When antiperovskite Ti$_{3}$AlC is calculated with SevenNet-l3i5 (machine-learned potential), the lowest zone-center optical phonon frequency (negative if imaginary) is 179.2 1/cm.
We ran HSE06+D3(BJ) on As2SSe2 (C2/m) and found that its calculated band gap is 1.1 eV. Experiment gives As2SSe2 (amorphous) an optical gap of 1.62 eV (298 K, photon energy where absorption coefficient is about 8 cm-1, optical transmission).
We ran MACE-MPA-0 (machine-learned potential) on intermetallic K$_{3}$Ag$_{3}$Bi$_{2}$ (R$\bar{3}$m, #166) (remark: without LO-TO splitting) and found that its highest Γ-point phonon frequency is 169 1/cm.
We ran WC on ZrScRu2Co4C2 (I4/mmm) and found that its net magnetization is 0.1 μB/atom.